Task: estimate the ωB97M-V//ωB97X-D3(BJ) result for the prereaction complex for the ligand exchange Al(CH₃)₂Cl(g) + SiCl(CH₃)₃(g) → Al(CH₃)Cl₂(g) + Si(CH₃)₄(g) (2S+1 = 1) (remark: not checked against measurements).
Answer: H_rel (298 K, separated reactants as zero) -47.9 kJ/mol

Task: estimate the r2SCAN result for an isolated [2-1-10] nanowire with a diameter of 0.74 nm, made of Re (space group P6₃/mmc, hexagonal) (8 atoms per unit cell) (remark: not checked against measurements; partly reconstructed from the ideal cut).
Answer: energy per atom relative to the bulk crystal at 0 K 1.779 eV atom⁻¹ and excess energy normalized by the nominal surface area at 0 K 3.57 J/m^2

Q: What does rev-vdW-DF2 give for the reaction IrCp(CO)2* → Ir(CO)2* + (Cp)* on Ir(111) precovered with 5.0 O per nm² (1.61 nm² cell) (remark: DFT didn't follow the whole path)?
A: The breaking Ir-C bond distance at the TS is 2.39 angstrom, the imaginary frequency of the transition state (magnitude, rigid slab) is 82 1/cm, the q_ads(TS), net Bader charge is -0.07 e and the ΔE_ZPE‡ for the forward reaction is -0.04 eV.

Q: What does r2SCAN give for an O atom (bonded to 1 In and 2 Ga; 3.53 Å from the defect) at interstitial H (charge -1; as a hydroxyl; nearest metals Ga at 2.3 Å, Ga at 2.7 Å, Ga at 2.7 Å, Ga at 2.7 Å and In at 2.8 Å) in amorphous In-Ga oxide (In:Ga = 1:5) (remark: such values missed their lab check; a learned potential made the glass; metals trap two of the electrons, and in HSE06 such forms are almost never as stable as charge +1; includes a lasting rearrangement of the glass)?
A: The C_Q(¹⁷O) is 5.74 MHz and the asymmetry parameter of the nuclear quadrupole interaction is 0.44.

Q: What does DD-PBE0 on HSE06 geometries give for a N substitutional on O complexed with a Zn substitutional on In in c-In₂O₃ (charge +3, spin 1/2, on the In site with 6 O at a mean 2.19 Å, about C1 symmetry, nucleus: Zn with 1 N at 1.93 Å and 3 O at 1.93 to 1.95 Å, part of the defect, 1.93 Å from the atom with the most spin) (remark: the isotropic part lacks core polarization)?
A: The ⁶⁷Zn isotropic hyperfine interaction A_iso is 15.6 MHz and the b(⁶⁷Zn) (hyperfine convention A∥ = a + 2b) is 4.96 MHz.

Q: What does r2SCAN ΔSCF on r2SCAN+rVV10 geometries give for a B atom (in BCl2; bonded to 2 Cl, and to O of the surface) of the adsorbed product of the step BCl3 → BCl2* + Cl* on bare α-Al2O3(0001) (coverage 0.73 per nm²) (remark: not checked against measurements; the product may have lower forms; less sure, as electrons probably drifted into a level that the hole pulls down)?
A: The boron 1s core-electron binding energy shift (ΔCEBE) from B bonded to 3 Cl in gaseous BCl₃ is -0.28 eV and the final-state relaxation contribution to the B 1s chemical shift from boron bonded to 3 chlorine atoms in the free BCl₃ molecule is -0.96 eV.

Q: What does PBE0-D3(BJ)//ωB97X-D3(BJ) give for gaseous AlH(AsH3) (name: (arsine)hydridoaluminium) (remark: not checked against measurements; the neutral has a lower form; this method's vertical and adiabatic electronic energies are in an impossible order, so at least one is poor)?
A: The adiabatic electron affinity (rearranged anion) is 2.25 eV.

Task: estimate the CCSD(T)//ωB97X-D3(BJ) result for the gas-phase dissociative electron attachment e⁻ + CoMe(CO)3 → Co(CO)3 + CH3⁻ (remark: not checked against measurements; some of this molecule's thresholds have a large triples correction; a ground state's spin is unsure; spin-contaminated).
Answer: thermochemical threshold E_th(0 K) 2.09 eV

Q: What does r2SCAN give for W at the coincidence interface of Ir(111) with N-terminated WC-type TaN(0001) (most stable site, one solute atom per 1.02 nm², matched at 16:13 surface cells, rotated by 13.9°, TaN strained by 2.7% and 2.7%) (remark: an idealized interface, with no sites tried inside the TaN)?
A: The distance from the W solute to the nearest N atom is 1.94 angstrom, the distance from the W solute to the nearest Ir atom is 2.53 angstrom, the Bader charge of the tungsten solute is 1.60 e, the Hirshfeld magnetic moment on the W solute atom is 0.00 Bohr magnetons and the tungsten solute atomic volume from Voronoi analysis is 14.9 Å3.

Q: What does RPBE//rev-vdW-DF2 give for CH₃CH₂I on Cl-precovered Rh(111) (6.0 Cl/nm²) (1.01 nm² surface supercell) (remark: the same calculation in rev-vdW-DF2 missed its lab check on clean surfaces)?
A: The adsorption energy ΔE_ads (exothermic negative) is 0.04 eV and the adsorption energy difference from the bare surface (positive if weaker) is 0.35 eV.

Q: What does PBEsol + harmonic transition-state theory on rescaled r2SCAN geometries and vibrations give for Ar migration by the interstitial mechanism in TiSi2 (space group Cmcm) (on the way Ar takes a site of Si and pushes that atom out, in the fastest direction, along [001]) (remark: not checked against measurements; the lowest interstitial has a host atom off its site, which may take a high barrier to reach; the small cell strains the interstitial, raising its energy; the small cell strains the saddle, raising its energy; the barrier within one plane is at rougher settings; one saddle of the network is mostly a move of host atoms, with an assumed prefactor; one hop wasn't confirmed by a DFT saddle, so a barrier may be higher; a lower path may have been missed; most of the impurity would be trapped at vacancies, so a measured diffusivity would be lower; reaching this path from the most stable site may cost more)?
A: The common logarithm of the diffusion constant in m² s⁻¹ at 100 °C is -20.0, the common logarithm of the diffusion constant in m² s⁻¹ at 400 °C is -14.1, the common logarithm of the diffusion constant in m² s⁻¹ at 800 °C is -11.4, the diffusion activation energy Q (from the slope of the Arrhenius plot at 400 °C) is 0.97 eV and the log10 of the diffusion pre-exponential factor D_0 (m²/s) at 400 °C is -6.9.

Q: What does rev-vdW-DF2 give for a 4-layer stack of GaS in AbbA CaaC BccB CbbC stacking (bottom-up stacking notation, uppercase anions) (remark: not checked against measurements; this method probably binds layers somewhat too strongly)?
A: The interlayer binding energy per interface is 15.85 meV Å⁻².

Task: estimate the r2SCAN result for diffusion of Mg along the Σ3 (112) symmetric tilt grain boundary with a [1-10] tilt axis in bcc Mo (remark: this method missed its lab check).
Answer: Arrhenius activation energy for diffusion along [1-10], including any point-defect formation term 3.98 eV, Arrhenius activation energy for diffusion along [11-1], including any point-defect formation term 3.80 eV, change in diffusion activation energy from bulk to boundary (direction of lowest activation energy) -0.52 eV and activation energy in the easiest direction minus the bulk value, plus the segregation energy -0.54 eV

Task: estimate the RPBE//rev-vdW-DF2 result for the reaction Ni(CH2CHCH2)2* → Ni(CH2CHCH2)* + CH2CHCH2* on Al/Ni-terminated NiAl(110) precovered with 12.8 Al per nm² (0.94 nm² cell) (remark: the surface itself rearranges; it binds differently on the clean surface; the top lies below the separated reactants or products).
Answer: TS energy shift, covered minus clean surface, gas-referenced -1.37 eV

Q: What does LAK on r2SCAN geometries give for an In atom (bonded to 5 O; 3.53 Å from the defect) at an O vacancy holding two H (charge +2; as one H on metal and a hydroxyl; the missing O was bonded to 2 In and 1 Ga; nearest metals Ga at 1.8 Å, In at 2.1 Å, In at 2.5 Å, Ga at 2.9 Å and Zn at 3.1 Å) in amorphous In-Ga-Zn-O (In:Ga:Zn = 2:3:1) (remark: such values missed their lab check, which had only other elements; a learned potential made the glass)?
A: The indium-115 quadrupolar coupling C_Q is 306 MHz.

Task: estimate the r2SCAN result for a Pd substitutional on Ga in monoclinic Ga₂O₃ (charge +1, on the Ga site with 6 O at 1.94 to 2.07 Å, atom: Ga with 6 O at 1.91 to 2.12 Å, 3.1 Å from the defect).
Answer: Ga Bader charge q (ground state) 1.99 e and Ga Bader charge variation ΔQ with respect to the perfect lattice -0.01 e

Q: What does RPBE+D4 give for diffusion of the interstitial O in bulk CoSi2 (remark: the same calculation in r2SCAN missed its lab check)?
A: The migration energy barrier is 0.88 eV.

Task: estimate the TASK on r2SCAN geometries result for Mg-substituted InAlP₂ (P-4m2, 6.25% of In atoms replaced, dopant density 6.8×10²⁰ cm⁻³) (non-SOC calculation, ordered alloy host at its undoped r2SCAN lattice constants, periodic neutral impurity array) (remark: not checked against measurements).
Answer: Ω_cell × rms hole–dopant matrix element M_kk′ for k and k′ 0.55 Å⁻¹ apart at 0.19 eV from the band edge 32 eV Å³

Task: estimate the r2SCAN ΔSCF on r2SCAN+rVV10 geometries result for an N atom (bonded to 2 C and Ti) of intact adsorbed Ti(NMe2)4 on clean W(110) surface (θ = 0.88 nm⁻²) (remark: its lab check passed, but had no case like this; at best metastable, as a reacted form is lower; the hole is probably overscreened in this small cell; a charge-transfer final state, so the main line may lie higher).
Answer: E_B(N 1s) (E_F = 0, calibrated to one experimental line) 397.92 eV

Q: What does transition-state theory on HSE06//r2SCAN+rVV10 with r2SCAN+rVV10's prefactor give for a lone osmium adatom on monolayer WSe₂ (remark: the same calculation in r2SCAN+rVV10 missed its lab check on barriers; the adatom is metastable, as it's lower once it enters or rearranges the surface; assumes that the spin changes freely along the path)?
A: The Γ_hop per path in the easiest direction at 25 °C is 0.0065 s⁻¹, the Γ_hop per path in the easiest direction at 100 °C is 8.7 s⁻¹, the Γ_hop per path in the easiest direction at 250 °C is 32000 s⁻¹ and the Γ_hop per path in the easiest direction at 400 °C is 3e+06 s⁻¹.

Q: What does r2SCAN ΔSCF on r2SCAN+rVV10 geometries give for an F atom (bonded to B, and to Zn of the surface; one of 2 alike) of intact adsorbed BF3 on hydroxylated (0001) surface of wurtzite ZnO with 5.6 bridging OH groups per nm² (θ = 0.92 nm⁻²) (remark: its lab check passed, but had no case like this; the slab has an unscreened polarization field; the slab's own field lowers the top's lines by roughly 0.2 eV against the substrate's; a bond of the surface opens)?
A: The F 1s core ionization energy (relative to the vacuum level of the surface with no adsorbate, calibrated using one experimental peak) is 689.34 eV.

Q: What does LAK on r2SCAN geometries give for an O atom (bonded to 2 Ga and 2 Zn; 2.79 Å from the defect) at interstitial H (charge -1; as H on metal; nearest metals Ga at 1.6 Å, Ga at 2.5 Å, Zn at 2.7 Å, Ga at 2.8 Å and Zn at 3.0 Å) in amorphous gallium zinc oxide with an atomic Ga:Zn ratio of 1:1 (remark: such values missed their lab check; a learned potential made the glass; usually not the lowest form at this charge; includes a lasting rearrangement of the glass; the sign means little, as η is near 1)?
A: The C_Q(¹⁷O) is -2.97 MHz.

Task: estimate the HSE06 at r2SCAN's lattice result for a Si substitutional on In complexed with the In vacancy in CuAu-I ordered InGaAs₂ (space group P-4m2, tetragonal) (In and Ga in alternate (001) planes (the real alloy is mostly random), charge -2, Cs symmetry, local vibrational mode: the highest of 3).
Answer: harmonic mode frequency ω (64-site supercell, Brillouin zone sampled at one point) 380 1/cm

Q: What does rev-vdW-DF2 give for an ordered monolayer of the carboxylic acid C9H18O2 (R-COOH → RCOO* + ½ H2, R = octyl) on bare Pt(111) surface (coverage 5 molecules nm⁻², 1 per surface cell) (remark: this kind of calculation missed its lab check)?
A: The monolayer thickness (top atom of the uncoated surface to top atom of the molecules, excluding H) is 11.5 angstrom.

Q: What does rev-vdW-DF2 give for Mo substituting for Si at the coincidence interface of Si-terminated CoSi₂(111) with two sheets of graphene (one solute in every 1.10 nm², 3:7 surface cells coincident, 10.9° twist, graphene lattice strained by 0.1% and 0.1%) (remark: the same calculation in r2SCAN missed its lab check; an idealized interface, with no sites tried inside the graphene)?
A: The change in Griffith work of interfacial separation per solute atom (Rice-Wang, negative if embrittling), solute on the CoSi₂ fracture surface is 0.02 eV.

Task: estimate the B3LYP-D4/C-PCM result for the second intermediate in the aqueous cleavage of the Ge-O bond of Ge(OH)3-OSiH3 (a cluster model of SiGe's oxide) by water (4 further explicit waters, in pure water, associative path; at this point: adduct).
Answer: Ge–O_LG distance (LG: leaving group) 1.893 angstrom

Task: estimate the LDA result for boron- and lutetium-codoped wurtzite AlN, with 16.7% and 16.7% of cation sites occupied, respectively (stress-free, one Al₃₂B₈Lu₈N₄₈ SQS, homogeneous ferroelectric reversal along the path through the layered-hexagonal nonpolar reference) (remark: not checked against measurements).
Answer: polarisation switching barrier 229.5 meV per formula unit, energy difference between the reversed and initial states at fixed dopant positions -14.6 meV per formula unit and P_sp (half the switching charge along c) 124.7 μC/cm²

Q: What does rev-vdW-DF2 give for the band of the skeletal bend at CH bonded to two C and Co (mixed with the Co-C stretch of CH bonded to two C and Co; the lower in wavenumber of 2 such; one mode per cell) at the reacting site after the step aniline → NHPh* + H* (aniline dissociates at a bond to H) on bare Co(0001) (0.8 nm² cell) (remark: not checked against measurements; the product may have lower forms)?
A: The absolute IR intensity A per cell (E-field perpendicular to the surface) is 0.2 km/mol.

Q: What does PBEsol ΔSCF on r2SCAN geometries give for an O atom (bonded to 3 Hf at 2.02 to 2.12 Å; 2.2 Å from the defect's centre; 3.8 Å into the monoclinic HfO2(010) from the electrode's outer plane) at an O vacancy (1.9 Å into the monoclinic HfO2(010) from the electrode's outer plane) in a stack of W(110)/m-HfO₂(010)/W(110) MIM structure with 5.6 added oxygen atoms per nm² (remark: atoms' shifts narrowly missed their lab check; one small model of the interface)?
A: The O 1s core-level shift (CLS) referenced to the same atom in the defect-free cell is 0.26 eV, the O 1s initial-state shift referenced to the same atom without the defect is 0.46 eV and the core-hole screening contribution to the O 1s shift with respect to the same atom in the absence of the defect is -0.20 eV.

Task: estimate the binary-encounter-Bethe (BEB) theory on G0W0 levels//ωB97X-D3(BJ) result for gaseous BFI (name: fluoroiodoboron) (remark: not checked against measurements).
Answer: E(σ_max) for electron-impact ionization 65 eV

Task: estimate the CCSD(T)//ωB97X-D3(BJ) result for the gas-phase dissociative electron attachment e⁻ + SnCl3(NSi2H6) → SnCl2(NSi2H6) + Cl⁻ (remark: not checked against measurements).
Answer: thermochemical threshold E_th(0 K) 0.14 eV

Task: estimate the r2SCAN-D4//ωB97X-D3(BJ) result for the gas-phase dissociation Pt(CO)3(py) → Pt(CO)3 + pyridine (py: pyridine) (remark: not checked against measurements).
Answer: ΔE_diss(0 K) 0.44 eV